First-principles data

[hybrid DFT (HSE06)] Si dangling bond (backed by three O) with added F near the interface of SiO2 on Si(001) (model 4), 3.8 Å into the a-SiO2 from interface 1 (remark: one site in one model; shallow levels aren't counted; a lower structure may be missing): Fermi-level-independent charge state within the band gap of Si = 0.00 e
[HISS] near-interfacial N-DB (backed by 2 Si, F added) in the Si4O5N2/Si(001) stack, 4.5 Å into the a-Si4O5N2 from interface 2 (remark: one site in one model; shallow levels aren't counted; a lower structure may be missing): Fermi-level-independent charge state within the band gap of Si = 0.00 e
[DFT (r2SCAN)] an O vacancy near the interface of HfO2 on Si(001), 1.1 Å into the amorphous HfO2 from interface 1, the upper (001) face of Si against HfO2, at a site bonded to 2 Hf + 1 Si (remark: one site in one model; shallow levels aren't counted): Fermi-level-independent charge state within the band gap of Si = 0.00 e